First-principles data

compound	space group	system	theory	result	observed
alpha-Ga₂O₃	-	-	HSE06 hybrid DFT	theoretical band gap 4.61 eV	band gap = 5.1 eV (α, corundum)
hexagonal MoW₂Se₆	No. 187	+0.75% (0001) biaxial strain	rev-vdW-DF2	volume 21.4 Å³ per atom	-
monoclinic AuInAs₂	No. 12	+0.8% (001) biaxial strain	vdW-DF2	density of states within about 0.2 eV of the Fermi level 0.245 states/eV per atom; mean Fermi velocity 8.469 10⁵ m/s	-
monoclinic Cs₂Te₅	No. 12	-	DFT-LDA	volume 38.2 Å³ per atom	-